Ho2Fe3Si5 (P4/mnc), wavelength: 250, thickness: 10 / r²SCAN / yellowness b* 1 / chroma C* 1 / share of sunlight that a flat surface absorbs 51 % / transmittance of daylight through a film 10 nm thick 21 % / width of the hyperbolic range of photon energy 0.00 eV / contrast of the reflectance between polarisations at 250 nm 3 points
ordered SnSe0.2S0.8 (Cmc21) / r²SCAN / shear modulus 16 GPa / Young's modulus 38 GPa
Cu2ZrTe2Se (C2/m) / r²SCAN / density 6.31 g/cm³ / energy above competing phases 0 meV/atom / cohesive energy 4.14 eV/atom
Mg6SnO3 (P-3m1) / r²SCAN / net moment 0.00 μB per atom
Pr2ZnGe4 (Pnma) / GGA-PBEsol / bulk modulus 79 GPa
V3N (P6322) / r²SCAN (remark: the magnetic order is undecided) / net moment 0.08 μB per atom
MgHgAu4O8 (P2/c) / r²SCAN / energy of formation -0.62 eV per atom
Mg2CdV2O8 (P21/c) / r²SCAN / shear modulus 28 GPa / Young's modulus 72 GPa
Tl6TeO12 (R-3) / r²SCAN / bulk modulus 137 GPa
CoCr(BO3)2 (R-3) / r2SCAN+U / energy of formation -2.22 eV per atom
Hf6C3N4 (R3) / r²SCAN / energy of formation -1.36 eV per atom
SrZnSbI (P-3m1) / r²SCAN / volume 34.3 Å³ per atom
Al2TiO5 (P-1) / r²SCAN / energy of formation -3.27 eV per atom [experimental value: Al2TiO5 (Cmcm): formation enthalpy -2607 kJ/mol (298 K)]
AcAl2N3 (Cmc21) / r²SCAN (remark: without LO-TO splitting) / top optical phonon 780 cm⁻¹
KAlSn5 (P3121) / r2SCAN+rVV10 / net moment 0.00 μB per atom
ScTiTe2 (P-3m1) / r²SCAN / shear modulus 35 GPa / Young's modulus 88 GPa
FeRh2O4 (I41/amd) / r2SCAN+U / net moment 0.00 μB per atom
Mg2Zn3Ga(11-23) (P63/mmc) / r²SCAN / surface energy 0.86 J/m²
Au3TaTe4 (P-43m), temperature: 600, bands: hse06, carriers: holes, doping: 19 / strained cells' levels (r2SCAN, without spin-orbit coupling) / holes' deformation potential 1.5 eV
Zn2GeSiP4 (I-4) / HSE / calculated band gap 1.94 eV
Ca2Mg(CO3)3 (C2) / r²SCAN / shear modulus 37 GPa / Young's modulus 95 GPa
IrB (iridium monoboride) (F-43m) / r²SCAN / net moment 0.00 μB per atom
Bi2MoO6 (Pca21) / r2SCAN+U / shear modulus 46 GPa / Young's modulus 103 GPa
NiCuAl4(100) (P4/mmm), non-spin-polarized / r²SCAN / surface energy 1.56 J/m²
Sr3WO6 (tristrontium tungstate) (P21/c), (100) facet / r²SCAN / surface energy 0.96 J/m²
PmCu2BS4 (I-42m), (001) surface / r²SCAN (remark: may be polar) / surface energy 1.12 J/m²
ordered Hf0.875Zr0.125O2(010) (P1) / r²SCAN / surface energy 1.44 J/m²
Hf2Nb9Tc (Pmma) / r²SCAN / shear modulus 42 GPa / Young's modulus 116 GPa
Ti3CdC2 (P3m1) / r²SCAN (remark: the magnetic order is undecided) / largest atomic moment 0.13 μB / magnetisation 0.00 T / size of the spin polarisation at Fermi level 1 % / lead of parallel spins over the best other order 0.0 meV per magnetic atom
CaGa2P2 (R-3m) / HSE06 with spin-orbit coupling where it matters, at 300 K / density-of-states mass of the electrons in HSE06 1.54 mₑ
Ca2PtAg (Fm-3m), spin-orbit: if heavy / the Boltzmann equation for a metal (on r2SCAN's electron-phonon coupling, with PBEsol's spin-orbit correction) / phonon-limited resistivity at 300 K in r2SCAN, with any correction for spin-orbit coupling 17.15 μΩ cm / phonon-limited resistivity at 300 K along the best direction in r2SCAN, with any correction for spin-orbit coupling 17.15 μΩ cm / ratio of the highest to the lowest resistivity by direction in r2SCAN, with any correction for spin-orbit coupling 1.00 / mean free path of electrons at 300 K in r2SCAN, with any correction for spin-orbit coupling 8.9 nm / Drude lifetime of the electrons at 300 K 10.9 fs / resistivity at 300 K of a square wire 8 nm wide in r2SCAN, with any correction for spin-orbit coupling 29.8 μΩ cm
Hf7Sn3O20 (P2/c) / r2SCAN with the gap of HSE06, with independent particles / highest principal long-wave refractive index 2.02 / energy of the single oscillator that stands for its dispersion 10.5 eV